Calculated properties

Compound, Space group, System, Method, Remark, Result, observed
ordered InP₀.₂₅As₀.₇₅(101̄0), "R3̄m, No. 166", 5.7 Å thick, r2SCAN, doubtful: it includes the strain energy of another functional's geometry, surface energy 0.47 J/m², -
ilmenite-type ZnSiO3, R-3, "Ta substituting for Zn, 1 in 8", r2SCAN, -, substitution energy 2.58 eV, -
Zr₄CSb₂As, -, "(112̄0) thin film, ~7 Å thick", HSE03, -, density of states within about 0.2 eV of the Fermi level 0.551 states/eV per atom, -
Ta₂TiO₆, "Cm, No. 8", -, r2SCAN, -, formation energy -3.07 eV per atom, -
ordered W₀.₅Mo₀.₅STe, "P2/m, No. 10", "two-dimensional crystal, thickness of 2 layers", optB88-vdW, -, ionization energy 5.98 eV, -
Cu₃Sn(112̄0), "P6₃/mmc, No. 194", 5.5 Å thick, HSE06, -, calculated band gap 0.00 eV, "bulk Cu3Sn (phase not stated): band gap = 0 eV (a metal, no gap)"
Mg₄HfAg₅(101), "P4/mmm, No. 123", 12.5 Å thick, HSE06, doubtful: it includes the strain energy of another functional's geometry, surface energy 1.18 J/m², -
Fr₂MoOCl₅(100), "I4mm, No. 107", 10.9 Å thick, HSEsol, -, largest spin moment on one atom 0.478 μB, -
GaAlS₃, "R32, No. 155", "substitutional antimony impurity at the sulfur site (site 1 of 2), 1 of 24 replaced", PET-OMat-S (machine-learned potential), -, substitution energy 2.71 eV, -
ordered Hf₀.₅Zr₀.₅O₂, "I4₁/amd, No. 141", "neutral zirconium vacancy, 24-atom cell, chemical potentials of the pure elements", PET-OMat-S (machine-learned potential), -, formation energy 15.56 eV, -
trirutile NiTa₂O₆, -, "substitutional magnesium impurity at the nickel site, 1 of 4 replaced", r2SCAN, -, lattice constant a 4.726 Å; lattice constant c 9.113 Å; mean distance from the doped site to its 6 nearest neighbours 2.090 Å; change in volume per atom 0.255 %, -
In₄AlN₂As₃, "R3m, No. 160", -, PET-OMat-S (machine-learned potential), -, lowest optical phonon at the zone centre (negative if imaginary) 28.53 cm⁻¹, -
MgMnSi, "P4/nmm, No. 129", "neutral silicon vacancy, 24-atom cell, chemical potentials of the pure elements", SevenNet-0 (machine-learned potential), -, formation energy 2.07 eV, -
SrNiF₄, -, "(010) thin film, ca. 7 Å thick, in the ordered crystal's own setting", PBEsol, not the ground state, electron affinity 4.75 eV, -
Ba₂CaF₆, "Immm, No. 71", "substitutional cesium impurity at the barium site, 1 of 8 replaced", MACE-MPA-0 (machine-learned potential), -, substitution energy 4.70 eV, -
Sn₅SiGe₈, "Cm, No. 8", -, r2SCAN, -, density of states within about 0.4 eV of the Fermi level 0.041 states/eV per atom; energy of mixing from Sn3Ge4 and Si3Ge4 in the C2/m structure 15.74 meV/atom, -
TiRhGe, -, "(112̄0) thin film, slab thickness of about 9 Å, indexed in the ordered cell, Rh atoms nearest the surface replaced with Ir", PBEsol, -, mean distance to the nearest neighbour 2.550 Å; height between the outermost atoms 6.844 Å; distance from a replaced site to the nearest atom of the rest of the film 2.479 Å, -
YbRh₂, "Fd3̄m, No. 227", "neutral ytterbium vacancy, 24 atoms/cell", PBEsol, -, mean outward shift of the defect site's first shell of neighbours -0.037 Å; largest shift of a host atom 0.305 Å, -
Nb₅Al₃(101), "I4/mcm, No. 140", 11.3 Å thick, PET-OMAD-S (machine-learned potential), -, surface energy 2.15 J/m², -
MnB₂GeO₆, "R3̄, No. 148", "substitutional silicon impurity at the boron site, 1 of 8 replaced", B3LYP, doubtful, calculated widest gap near the Fermi level 1.848 eV, -
LaRh₂Pt₃, "Cmmm, No. 65", -, HSE12s, -, calculated band gap 0.00 eV, -
D03 Fe₃Ga, -, "substitutional gold impurity at the iron site (next to 4 Fe and 4 Ga), 1 of 24 replaced", r2SCAN+rVV10, -, density of states within about 0.4 eV of the Fermi level 0.667 states/eV per atom; spin polarisation near the Fermi level -50.12 %; net spin moment of the cell 58.4 μB; largest spin moment on one atom 2.803 μB, -
Ba₂SrPd₉, "C2/m, No. 12", "neutral barium self-interstitial, 36 atoms/cell", r2SCAN+SOC, -, density of states within about 0.4 eV of the Fermi level 0.543 states/eV per atom, -
ZrO₂(010), "C2/m, No. 12", 7.4 Å thick, LDA, -, ionization energy 6.60 eV, -